Simulation summary

Formula & Symmetry & Method & Remark & Result \\
\hline
Al3GaIn2P3As3 & Cm & DFT-PBEsol & - & mean separation ⟨d⟩ between gallium and its 4 closest neighbors 2.393 Å; mean separation ⟨d⟩ between indium and its 4 closest neighbors 2.556 Å \\
Al2Ga2SiO8 & C2/m & DFT-PBE & - & mean separation ⟨d⟩ between gallium and its 4 closest neighbors 1.855 Å \\
ordered GaP0.5As0.5 & Cm & DFT-PBEsol & - & mean separation ⟨d⟩ between gallium and its 4 closest neighbors 2.402 Å \\
In2GaBAlSb5 & C2 & DFT-r2SCAN & - & mean separation ⟨d⟩ between gallium and its 4 closest neighbors 2.702 Å; mean separation ⟨d⟩ between boron and its 4 closest neighbors 2.350 Å \\
AlGaO3 & Cm & DFT-PBEsol & - & mean separation ⟨d⟩ between gallium and its 4 closest neighbors 1.898 Å \\
ordered Ga0.4Al0.6P0.4As0.6 & Cm & DFT-PBE & - & mean separation ⟨d⟩ between gallium and its 4 closest neighbors 2.443 Å \\
In4GaBAl2Sb8 & Cm & DFT-PBE & - & mean separation ⟨d⟩ between gallium and its 4 closest neighbors 2.737 Å; mean separation ⟨d⟩ between boron and its 4 closest neighbors 2.455 Å \\
Au3AlGa2Te6 & Cm & DFT-PBEsol & - & mean separation ⟨d⟩ between gallium and its 4 closest neighbors 2.738 Å; mean separation ⟨d⟩ between aluminum and its 4 closest neighbors 2.699 Å \\
ordered In0.625Ga0.125Al0.25P & Fmm2 & DFT-PBEsol & - & mean separation ⟨d⟩ between gallium and its 4 closest neighbors 2.391 Å \\
ordered Ga0.6Al0.4N & Cm & DFT-PBEsol & - & mean separation ⟨d⟩ between gallium and its 4 closest neighbors 1.947 Å \\
InGaSeTe & Pm & PBE+D3(BJ) & - & mean separation ⟨d⟩ between gallium and its 4 closest neighbors 2.596 Å \\
AlGaCO & Pm & PBE+D3(BJ) & - & mean separation ⟨d⟩ between gallium and its 4 closest neighbors 2.042 Å; mean separation ⟨d⟩ between aluminum and its 4 closest neighbors 1.937 Å \\
ordered LiAl0.5Ga0.5C & P-4m2 & DFT-PBEsol & doubtful & mean separation ⟨d⟩ between gallium and its 4 closest neighbors 2.148 Å \\
ordered In0.5GaAl0.5O3 & Cm & DFT-PBE & - & mean separation ⟨d⟩ between gallium and its 4 closest neighbors 1.943 Å \\
In2AlGaSe2Te2 & Pm & PBE+D3(BJ) & - & mean separation ⟨d⟩ between gallium and its 4 closest neighbors 2.542 Å; mean separation ⟨d⟩ between aluminum and its 4 closest neighbors 2.638 Å \\
GaAl2P3O12 & C2 & DFT-PBE & - & mean separation ⟨d⟩ between gallium and its 4 closest neighbors 1.843 Å; mean separation ⟨d⟩ between aluminum and its 4 closest neighbors 1.753 Å \\
ordered In0.375Ga0.125Al0.5P0.75As0.25 & Cm & DFT-PBE & - & mean separation ⟨d⟩ between gallium and its 4 closest neighbors 2.456 Å; mean separation ⟨d⟩ between indium and its 4 closest neighbors 2.567 Å \\
ScGaAl2SiO8 & Cm & DFT-PBE & - & mean separation ⟨d⟩ between gallium and its 4 closest neighbors 1.967 Å; mean separation ⟨d⟩ between scandium and its 4 closest neighbors 1.959 Å \\
In3AlGa2N6 & Cm & DFT-PBEsol & - & mean separation ⟨d⟩ between gallium and its 4 closest neighbors 1.974 Å; mean separation ⟨d⟩ between aluminum and its 4 closest neighbors 1.947 Å \\
ordered InGa0.5Al0.5O3 & Cm & DFT-PBEsol & - & mean separation ⟨d⟩ between gallium and its 4 closest neighbors 1.850 Å; mean separation ⟨d⟩ between indium and its 4 closest neighbors 2.148 Å \\
Nb3Ga2AlN8 & Pm & DFT (LDA) & - & mean separation ⟨d⟩ between gallium and its 4 closest neighbors 1.923 Å; mean separation ⟨d⟩ between aluminum and its 4 closest neighbors 1.886 Å \\
Ga3Al3As4Sb2 & Cm & DFT-PBE & - & mean separation ⟨d⟩ between gallium and its 4 closest neighbors 2.564 Å; mean separation ⟨d⟩ between aluminum and its 4 closest neighbors 2.554 Å \\
In3GaP2As2 & Fmm2 & DFT-PBE & - & mean separation ⟨d⟩ between gallium and its 4 closest neighbors 2.455 Å \\
ordered In0.5AlGa0.5O3 & Cm & DFT-PBE & - & mean separation ⟨d⟩ between gallium and its 4 closest neighbors 2.022 Å; mean separation ⟨d⟩ between aluminum and its 4 closest neighbors 1.797 Å \\